Task: estimate the DFT (LDA) result for a (110) superlattice of perovskite SrTiO3 and CaZrO3 (1 and 1 cation planes in turn, stress-free, space group Ccc2, pseudocubic axes a ≤ b) (remark: not checked against measurements).
Answer: unit-cell dimension a 3.887 angstrom, unit-cell edge length b 3.887 angstrom, unit-cell edge length c 4.007 angstrom, cell volume per formula unit 60.56 Å^3, avg. ∠M–X–M (X = anion linking MX₆ octahedra) 152.3 ° and greatest deviation of any interaxial angle from 90° 0.1 °

Q: What does scalar-relativistic MP2 give for an isolated pair of neutral V and Cu atoms (lowest electronic state found, relative to the separate atoms) (remark: not checked against measurements)?
A: The interatomic potential energy U(r) at r = 1.5 Å is 6.585 eV, the interatomic potential energy U(r) at r = 1.6 Å is 3.693 eV, the interatomic potential energy U(r) at r = 1.8 Å is 0.582 eV and the interatomic potential energy U(r) at r = 2 Å is -0.864 eV.

Task: estimate the r²SCAN+rVV10 result for an inhibitor layer of pyrrole (bound by pyrrole + OH* → C4H4N* + H2O) on amorphous HfO2 surface with an OH density of 6.7 nm⁻² (lateral cell area 1.19 nm², 0.8 molecules per square nanometre) (remark: one patch of a glass that a learned potential made).
Answer: fractional surface coverage by the molecules' van der Waals spheres 0.17, largest pinhole diameter 9.2 angstrom and mean height of the topmost atoms of the molecules above the surface 2.8 angstrom

Q: What does LAK on r²SCAN geometries give for an O atom (bonded to 1 In and 3 Zn; 3.10 Å from the defect) at an O vacancy (charge +2; the missing O was bonded to 4 In; nearest metals In at 1.8 Å, In at 2.2 Å, In at 2.2 Å, In at 2.8 Å and In at 3.6 Å) in amorphous In-Ga-Zn oxide (In:Ga:Zn = 5:1:6) (remark: such values missed their lab check; a learned potential made the glass; includes a lasting rearrangement of the glass)?
A: The ¹⁷O quadrupolar coupling constant C_Q is -1.71 MHz.

Task: estimate the ωB97X-D3(BJ) result for gaseous SiF(NH3)⁻ (triplet, in loosely held pieces, anion of: amminefluorosilicon).
Answer: q_Hirshfeld(Si) -0.62 e, q_Hirshfeld(F) -0.30 e, net Hirshfeld spin population at the Si site 1.84 and net Hirshfeld spin population at the F site 0.12

Task: estimate the PBE0-D3(BJ)//ωB97X-D3(BJ) result for the gas-phase dissociative electron attachment e⁻ + MgH(NEtMe) → Mg(NEtMe)⁻ + H (remark: not checked against measurements).
Answer: thermochemical threshold at 0 K 1.73 eV

Q: What does r²SCAN+rVV10 give for AlN(0001) with 75% of the surface Al atoms terminated by NH2 and 25% by NH3, after replacement of 6.0 NH2/nm² with Cl (simulation cell with a 1.00 nm² cross-section parallel to the surface) (remark: a rebuilt layer, which a real surface needn't reach; the polar slab has an unscreened field)?
A: The mean net atomic charge (Bader) of added Cl with 1 Al neighbours is -0.83 e and the mean length of the Cl-Al bonds formed by added Cl with Al coordination number 1 is 2.164 angstrom.

Q: What does CCSD(T)//ωB97X-D3(BJ) give for the gas-phase dissociative electron attachment e⁻ + AlHPh → AlH + Ph⁻ (remark: not checked against measurements)?
A: The thermochemical threshold at 0 K is 1.29 eV.

Q: What does ωB97M-V/SMD//B3LYP-D4 with no outer waters give for the aqueous equilibrium [In(H2O)6]³⁺ + CN⁻ ⇌ [In(CN)(H2O)6]²⁺ (ligand, in any protonation state: cyanide) (remark: this method missed its lab check; the method's mean absolute error on like measurements is 8.1 log units)?
A: The common logarithm of the equilibrium binding constant at 25 °C is 12.4 and the ΔG°_rxn(25 °C) is -70.6 kJ/mol.

Task: estimate the DD-RSH-CAM result for a Rh dopant on a Ge site (Rh_Ge) in zincblende Ge0.5Si0.5 (remark: not converged with the cell's size).
Answer: full width at half maximum of the emission band at 300 K for hole capture at charge -1 0.30 eV

Task: estimate the HSE06 on r²SCAN geometries result for an H atom (of a hydroxyl; nearest O at 0.986 and 1.80 Å; its O has Zn at 1.93 Å (which has 4 O), In at 2.08 Å (6 O)) at interstitial H (charge +1; as a hydroxyl; nearest metals Zn at 2.5 Å, In at 2.6 Å, Ga at 3.0 Å, In at 3.0 Å and In at 3.2 Å) in amorphous InGaZnO4 (a-InGaZnO4) (remark: such values missed their lab check, which had only other elements; a learned potential made the glass; includes a lasting rearrangement of the glass).
Answer: ²H quadrupole coupling C_Q (eQV_zz/h) 0.231 MHz and electric field gradient asymmetry parameter 0.09

Q: What does dielectric-dependent r²SCAN hybrid on r²SCAN geometries give for substitutional F on the C site at the Si core of the basal 90° Shockley partial dislocation in SiC (P6_3mc) (4H polytype, Burgers vector 1/3⟨1-100⟩, line along ⟨11-20⟩, glide plane (0001), core structure: glide set, with the double-period reconstruction, one defect per 12.3 Å of line) (remark: the same calculation in r2SCAN missed its lab check in Si)?
A: The defect–dislocation interaction energy at defect charge q = +1, with attraction counted as positive is 2.39 eV.

Task: estimate the DFT-HSE06 result for a Ge dopant on a La site (Ge_La) in A-La2O3 (charge-state-specific ground-state geometry) (remark: not checked against measurements).
Answer: relaxation volume (charge state -1, electron reservoir at the VBM) 5.6 Å^3, relaxation volume at charge -1, Fermi level at the bottom of the conduction band 4.8 Å^3, formation energy shift per percent of tensile biaxial (001) strain, q = -1, at EF = EV -30 meV/%, strain derivative of the defect formation energy for uniaxial stress along [100] (tensile strain positive), charge state -1, EF at the VBM, minimum over defect orientations -14 meV/% and maximum strain derivative of the defect formation energy over orientations, uniaxial tension along [100], charge state -1, Fermi level at the VBM 0 meV/%

Task: estimate the DFT-r2SCAN result for a Pb dopant on a Si site (Pb_Si) in low quartz (SiO2) (total magnetic moment 1 μB for q = -1 and 0 μB for q = -2).
Answer: total mass-weighted distortion ΔQ (-1/-2) 10.74 amu^½ Å and largest atom displacement on changing charge state, -1/-2 1.06 angstrom

Q: What does PBEsol ΔSCF on r²SCAN+rVV10 geometries give for a surface F atom (bonded to Hf of the adsorbate; 0.2 Å below the adsorbate-free surface's top heavy atom) beside reacted HfCl4 (split into Cl3FHf (with F from the slab, on F) and Cl (on Si)) on F-covered Si(100)-p(2×1) with all dimers doubly occupied (one F per dimer Si) (surface concentration Γ = 0.85 nm⁻²) (remark: its lab check passed, but had no case like this; other products may be lower)?
A: The BE(F 1s) relative to E_vac of the surface prior to adsorption (single-line experimental calibration) is 690.68 eV.

Task: estimate the r²SCAN on r²SCAN+rVV10 geometries result for a vacuum-separated Hf0.5Zr0.5O2 (011) slab containing 8 cation planes and constructed from the non-centrosymmetric orthorhombic structure (space group Pca2_1) (polar axis c, Hf and Zr in alternate planes, at +3% biaxial strain, with 1 × (OH⁻ added on the positive face and H⁺ added on the negative face) per 40 Å² cell) (remark: not checked against measurements; sensitive to the arrangement of H).
Answer: vacuum level difference between the polar faces (positive minus negative) 1.78 eV

Q: What does harmonic transition-state theory on RPBE//rev-vdW-DF2 give for the H-transfer step from adsorbed CH3CH2C(O)CHCHCHCH to the Rh(111) surface, CH3CH2C(O)CHCHCHCH* → CH3CHC(O)CHCHCHCH* + H*?
A: The log₁₀ of the forward rate constant kf (s⁻¹) at 200 °C is 7.8, the log₁₀ of the forward rate constant kf (s⁻¹) at 300 °C is 8.7, the log₁₀ of the forward rate constant kf (s⁻¹) at 400 °C is 9.3 and the log10 of the reverse reaction rate per site in s⁻¹ at unit coverages and 300 °C is 7.2.

Q: What does PW6B95-D3(BJ)//ωB97X-D3(BJ) give for the encounter complex of Rh(CH2CHCH2)(CO) and SiH2Cl2 en route to the oxidative-addition product RhH(CH2CHCH2)(SiHCl2)(CO) in the gas phase (total electron spin 0) (remark: not checked against measurements)?
A: The 298 K enthalpy referenced to the isolated reactants is -101.6 kJ/mol.

Task: estimate the DFT-r2SCAN result for interstitial O at the coincidence interface of Al3Sc(111) with O-terminated α-quartz SiO2(0001) (area per solute 0.87 nm², supercell with 3:4 surface cells, rotation angle 30°, in-plane strains in SiO2 of 1.7% and 1.7%) (remark: not checked against measurements; an idealized interface, with no sites tried inside the SiO2; the partner has distorted; a lower structure may exist; the conductor would break within itself first; the fracture surfaces are metastable; the bare oxygen-rich face may have a lower form).
Answer: energy to move a solute from an interstitial site in bulk Al3Sc to the Al3Sc fracture surface (negative if bound) -1.52 eV

Q: What does scalar-relativistic LDA give for a single gas-phase pair of neutral Ni and Xe atoms (most stable electronic state found, E = 0 for the dissociated atoms) (remark: not checked against measurements)?
A: The interatomic potential energy U(r) at r = 2.2 Å is -0.788 eV, the interatomic potential energy U(r) at r = 2.4 Å is -0.660 eV, the interatomic potential energy U(r) at r = 2.6 Å is -0.415 eV and the interatomic potential energy U(r) at r = 2.8 Å is -0.374 eV.

Q: What does rev-vdW-DF2 give for the reaction Ni(CH2CHCH2)2(g) + H2(g) → Ni(s) + 2 CH3CHCH2(g) (remark: this method missed its lab check, putting depositions too far uphill)?
A: The reaction energy from total electronic energies is -1.65 eV, the reaction free energy at 200 °C with each gas at 1 bar is -1.72 eV, the reaction free energy at 300 °C with each gas at 1 bar is -1.77 eV and the reaction free energy at 400 °C with each gas at 1 bar is -1.82 eV.

Task: estimate the HISS result for host Zn-O bond close to the interface of an amorphous SiO2 film on amorphous InGaZnO4 (0.6 Å into the amorphous SiO2 from interface 1, total charge 0, reaction: Zn-O + HCl → Zn-Cl + H-O) (remark: one path at one site in one model; not checked against measurements).
Answer: barrier for the forward reaction 2.60 eV, reverse barrier 0.44 eV and reaction energy (negative = exothermic) 2.16 eV

Task: estimate the r²SCAN+rVV10 result for wurtzite GaN containing 33.3 at.% scandium relative to total cations (-2% biaxially strained (0001) film, disorder represented by a single Ga32Sc16N48 SQS, concerted polarization flip through the flat-layered hexagonal structure) (remark: not checked against measurements).
Answer: energy barrier for polarization reversal 447.8 meV per formula unit and end-point energy difference of the switching path (final minus initial) at fixed dopant arrangement 0.7 meV per formula unit

Task: estimate the transition-state theory on rev-vdW-DF2//r²SCAN+rVV10 result for the reaction C3H7ClSi* → C3H7* + ClSi* at a full inhibitor layer of trichloro(propyl)silane (bound by Si(nPr)Cl3 → SiC3H7Cl* + 2 Cl*; 1.3 per nm²) on clean Ru(0001) (cell footprint 1.57 nm²) (remark: r2SCAN+rVV10 missed its lab check on layers' densities and losses; a higher saddle may lie on the way; an unconfirmed saddle; the product can fall back, so it assumes a further step that takes 1 s; the products may lie far above their lowest places; with estimated vibrations).
Answer: lg(r_net / s⁻¹) per site, competing pathways excluded, T = 150 °C -2.8, lg(r_net / s⁻¹) per site, competing pathways excluded, T = 250 °C -2.2, lg(r_net / s⁻¹) per site, competing pathways excluded, T = 350 °C -1.9 and lg(r_net / s⁻¹) per site, competing pathways excluded, T = 450 °C -1.6

Q: What does RPBE//r²SCAN+rVV10 give for the reaction AlCl3* + CO(g) → AlCl3(CO)* at a top Al atom (originally bonded to 3 O) on bare α-Al2O3(0001) (1.37 nm² cell) (remark: not checked against measurements; a state may be metastable)?
A: The energy of reaction for ligand uptake is 1.87 eV.

Task: estimate the r²SCAN + spin-orbit coupling + Boltzmann transport with a constant mean free path result for intermetallic Hf6PtAl2 (P-62m) (cell and coordinates from the r²SCAN meta-GGA) (remark: the same calculation in r2SCAN missed its lab check; so anisotropic that a polycrystal's value can lie far from the mean).
Answer: ordinary RH (B ∥ a, B → 0, 295 K) -2.79 ×10⁻¹⁰ m³/C, low-field ordinary Hall coefficient RH at 295 K for B ∥ c 19.9 ×10⁻¹⁰ m³/C and direction-averaged ordinary low-field Hall coefficient RH at 295 K (negative for electrons) 4.78 ×10⁻¹⁰ m³/C

Task: estimate the r²SCAN+rVV10 result for methyl alcohol adsorbed on a bare (10-10)-oriented GaN substrate (non-dissociative adsorption, θ = 1.01 nm⁻²) (remark: at best metastable, as a reacted form is lower in r2SCAN+rVV10).
Answer: q_ads (Bader, net) 0.04 e and adsorption-induced vacuum level shift -0.90 eV

Task: estimate the transition-state theory on HSE06-D3(BJ)//r²SCAN+rVV10 result for the reaction O-H* + MoO2Cl2 → O-MoO2Cl* + HCl at a full inhibitor layer of (dimethylamino)trimethylsilane (bound by SiMe3(NMe2) + H* → SiC3H9* + C2H7N; 3.9 per nm²), less one molecule per cell, on amorphous Ta2O5 surface with an OH density of 4.7 nm⁻² (surface cell area 1.27 nm², p = 10 Pa) (remark: not checked against measurements; one patch of a glass that a learned potential made; the slab has a lower form; with estimated vibrations).
Answer: lg(r_net / s⁻¹) per site, competing pathways excluded, T = 250 °C 1.0, lg(r_net / s⁻¹) per site, competing pathways excluded, T = 400 °C 0.7 and lg(r_net / s⁻¹) per site, competing pathways excluded, T = 550 °C 0.5

Q: What does DFT-PBEsol give for the asymmetric Σ9[1-10](552)/(-1-12) tilt GB of an fcc Al bicrystal (remark: not checked against measurements)?
A: The work of separation of the interface is 1.72 J/m^2.

Q: What does scalar-relativistic MP2 give for a single gas-phase pair of neutral Sc and Rb atoms (most stable electronic state found, E = 0 for the dissociated atoms) (remark: not checked against measurements)?
A: The interatomic potential energy U(r) at r = 0.9 Å is 207.8 eV, the interatomic potential energy U(r) at r = 1 Å is 137.0 eV, the interatomic potential energy U(r) at r = 1.1 Å is 93.88 eV, the interatomic potential energy U(r) at r = 1.2 Å is 64.91 eV, the interatomic potential energy U(r) at r = 1.3 Å is 45.39 eV and the interatomic potential energy U(r) at r = 1.4 Å is 31.99 eV.

Task: estimate the optB88-vdW//rev-vdW-DF2 result for the elementary step CHNH2* + * → NH2* + CH* on Mo(321) (remark: the same calculation in rev-vdW-DF2 missed its lab check).
Answer: activation energy (Ea) relative to the adsorbed reactant state 0.60 eV

Q: What does rev-vdW-DF2 give for one manganese atom adsorbed on the bare (0001) face of β-phase Si3N4 (remark: the same calculation in r2SCAN+rVV10 missed its lab check on barriers; the surface is metastable, as it has a lower form)?
A: The adatom migration barrier for hopping in the most favorable direction is 1.347 eV.